ordered Mg$_{0.75}$Zn$_{0.25}$O in No. 139 was studied in r2SCAN, where its enthalpy of formation equals -2.62 eV/atom.
TiMoGe in Pmmn was studied in HSE06 (remark: doubtful: it includes the strain energy of another functional's geometry), where its enthalpy of formation equals -0.48 eV/atom.